Task: estimate the r2SCAN result for an O atom (bonded to 1 In, 1 Ga and 1 Zn at 1.80 to 2.20 Å) in amorphous InGaZnO_x (In/Ga/Zn molar ratio 2/1/2) (non-defective cell, melt-quench realization 7) (remark: such values missed their lab check; a learned potential made the glass; the sign means little, as η is near 1).
Answer: nuclear quadrupole coupling constant C_Q of ¹⁷O 3.64 MHz and asymmetry ηQ of the quadrupole coupling tensor 0.95

Task: estimate the r2SCAN result for C on the N site next to B on the N site in hexagonal BN (at the measured lattice, charge +3, atom: B with 1 C at 1.54 Å, 2 N at 1.54 to 1.57 Å and 1 B at 1.93 Å, part of the defect).
Answer: ground-state partial charge on boron from Bader analysis 2.04 e and defect-induced change in the Bader charge on boron -0.18 e

Q: What does harmonic transition-state theory on rev-vdW-DF2 give for the reaction SiHCl₃* → SiCl₃* + H* on Si-terminated TaSi₂(101̄2) precovered with 7.9 CH₃O per nm² (periodic surface cell of 1.53 square nanometres) (remark: this method missed its lab check on clean surfaces' barriers; the surface itself rearranges; the layer rearranges into a lower form than its reference; an adsorbed state may be short-lived; the layer has a lower arrangement that the search missed; counts from the reactant's rearranged layer; the search may have missed a lower arrangement of the layer; may include a further rebuilding of the surface; the barrier may be too low, as DFT didn't follow the whole path; may be too fast, as any rise to the separated fragments isn't counted)?
A: The log10(kf/s⁻¹) at 200 °C is 7.9, the log10(kf/s⁻¹) at 300 °C is 8.8 and the log10(kf/s⁻¹) at 400 °C is 9.5.

Task: estimate the r2SCAN+rVV10//rev-vdW-DF2 result for the reaction Ru(Me-amd)2(CO)2* + O* → Ru(Me-amd)2(CO)* + CO2* on Ru(0001) precovered with 5.0 O per nm² (1.59 nm² cell, Me-amd: N,N'-dimethylacetamidinate) (remark: the same calculation in rev-vdW-DF2 missed its lab check on clean surfaces' barriers; the barrier may be far too high, as the path may not begin at the reactant's lowest pose; a lower path, on which other bonds change too, may exist; the barrier may be too low, as DFT didn't follow the whole path; DFT didn't follow the whole path).
Answer: E_act vs. separately adsorbed reactants 2.98 eV

Task: estimate the optB88-vdW//rev-vdW-DF2 result for Al(N(CH₃)₂)Cl₂* on Al-terminated Ni₂Al₃(101̄1) (remark: the same calculation in rev-vdW-DF2 missed its lab check).
Answer: surface binding energy of the adsorbate, Eb (negative if bound) -2.99 eV and ΔEf (vs. Al(s), CH₄(g), NH₃(g), HCl(g), H₂(g)) -3.83 eV

Task: estimate the ωB97M-V//ωB97X-D3(BJ) result for the gas-phase protolysis Mo(CH2CHCH2)Cp(CO)2 + HN(CH3)2 → Mo(N(CH3)2)Cp(CO)2 + CH3CHCH2.
Answer: transmission coefficient κ (Eckart tunneling, highest TS, 100 °C) 2.2, transmission coefficient κ (Eckart tunneling, highest TS, 200 °C) 1.6, transmission coefficient κ (Eckart tunneling, highest TS, 300 °C) 1.4 and transmission coefficient κ (Eckart tunneling, highest TS, 400 °C) 1.3

Task: estimate the detailed balance with unit sticking on optB88-vdW//rev-vdW-DF2 result for CH₃NCCH₂ adsorbed on η2-CuAl(001) terminated by Al and Cu (axes b < c < a) (remark: the same calculation in rev-vdW-DF2 missed its lab check on binding energies).
Answer: log10 of the desorption rate constant in s⁻¹ at 200 °C -11.1, log10 of the desorption rate constant in s⁻¹ at 300 °C -5.9 and log10 of the desorption rate constant in s⁻¹ at 400 °C -2.2

Q: What does HISS give for Y on the Al site in w-AlN (spin-polarized, total moment 1 μB at charge state +1 and 0 μB at charge state 0) (remark: such barriers missed their lab check, and real ones can be far lower)?
A: The height of the crossing point above the initial-state minimum in the configuration coordinate diagram, hole capture at q = 0 is 0.04 eV and the Marcus activation energy for hole capture by the defect in charge state 0 is 0.05 eV.

Q: What does rev-vdW-DF2 give for HCOOH* → HCO* + OH* on Mo(321) precovered with 6.3 Br atoms/nm² (periodic surface cell of 1.11 square nanometres)?
A: The dTS(C-O), breaking bond is 1.69 angstrom, the modulus of the imaginary harmonic frequency of the transition structure on a rigid slab is 251 1/cm, the total net Bader charge of the adsorbed species in the TS geometry is -1.11 e and the ΔZPE‡ (forward) is -0.02 eV.

Task: estimate the HSE06 on r2SCAN geometries result for an O atom (bonded to 1 In and 2 Ga; 3.09 Å from the defect) (the lower in coupling of 2 such) at an O vacancy with one H 2.7 Å away (charge -1; as H on metal; the missing O was bonded to 1 Ga and 2 Zn; the metals nearest to the vacant site are Ga at 1.4 Å, Zn at 1.8 Å, Ga at 2.9 Å, Zn at 3.4 Å and Ga at 3.7 Å) in amorphous InGaZnO4 of low density (5.53 g/cm³) (remark: such values missed their lab check; a learned potential made the glass; metals trap two of the electrons, and in HSE06 such forms are almost never as stable as charge +1).
Answer: nuclear quadrupole coupling constant C_Q of ¹⁷O 5.41 MHz

Q: What does HSE06 ΔSCF give for an O atom (bonded to 1 Ga at 1.85 Å, 1 Zn at 2.02 Å and 2 In at 2.25 to 2.27 Å; 2.3 Å from the defect's centre; 3.2 Å into the amorphous InGaZn4O7 from the interface) at a Zn vacancy with added H (charge -1; 1.4 Å into the amorphous InGaZn4O7 from the interface) in a stack of non-crystalline HfO₂ layer over a non-crystalline InGaZn₄O₇ underlayer (remark: atoms' shifts narrowly missed their lab check; one small model of the interface; includes a wider rearrangement of the stack; the passivant doesn't stay bonded at the defect)?
A: The O 1s CLS vs. mean BE inside defect-free a-InGaZn₄O₇ is 0.10 eV.

Task: estimate the ωB97M-V/SMD//B3LYP-D4 result for the intermediate in the aqueous cleavage of the Si-O bond of Si(OH)-O at a corner of the cage Si4O6, whose other corners bear H (a cluster model of SiO2) by H3PO4 (3 further explicit waters, etchant at 1 mol/L, associative path; at this point: adduct).
Answer: Wiberg index of the scissile Si–O bond to the leaving group 0.62, IAO-derived charge of the silicon center 1.86 e and intrinsic atomic orbital (IAO) charge of the departing oxygen -1.02 e

Q: What does RPBE//rev-vdW-DF2 give for AlH(CH₃)₂* on Al-terminated Al₃Ta(110) precovered by CH₃* at 8.6 nm⁻² (periodic surface cell of 1.4 square nanometres) (remark: the same calculation in rev-vdW-DF2 missed its lab check on clean surfaces; an adsorbed state may be short-lived; the layer has a lower arrangement that the search missed; it binds differently on the clean surface)?
A: The ΔΔE_ads vs. clean surface (positive = weaker binding) is 1.04 eV.

Task: estimate the r2SCAN result for Al substituting for Si at the coincidence interface of Si-terminated NiSi2(111) with N-terminated TiN(111) (one solute atom per 0.88 nm², matched at 7:12 surface cells, rotated by 10.9°, TiN strained by -2.8% and -2.8%) (remark: this method missed its lab check; an idealized interface, with no sites tried inside the TiN; may not be fully relaxed; the conductor would break within itself first; the fracture surfaces are metastable).
Answer: Rice-Wang change in cleavage work per impurity atom (negative when embrittling), impurity left on the TiN side of the cleaved interface -0.06 eV and change in work of separation per unit area, solute on the TiN fracture surface -0.01 J m-2

Task: estimate the r2SCAN+rVV10 result for a surface Si atom (bonded to H and 2 Si, and to S of the adsorbate; 0.3 Å above the adsorbate-free surface's top heavy atom) beside adsorbed atomic S on Si(111) surface with each outermost Si atom capped by one H atom (coverage = 0.87/nm2) (remark: at best metastable, as a reacted form is lower; a bond of the surface opens).
Answer: d_Si-H 1.49 angstrom, Si–Si bond length 2.32 angstrom and substrate–adsorbate bond distance d(Si–S) 2.10 angstrom

Task: estimate the HSE06 on r2SCAN geometries result for an O atom (bonded to 2 Ga and 1 Zn at 1.82 to 1.96 Å) (the higher in coupling of 2 such) in amorphous GaZnO_x (Ga/Zn = 1/1) (non-defective cell, melt-quench realization 4) (remark: such values missed their lab check; a learned potential made the glass).
Answer: nuclear quadrupole coupling constant C_Q of ¹⁷O 6.01 MHz